Simulation summary

Formula, Space group, Case, Method, Longest distance from Nb to its first shell of neighbours [Å], Strain normal to the (010) plane [%]
Pb2BiNbO6, Amm2, -2% biaxial strain in the (010) plane, DFT-r2SCAN, 1.906, 1.888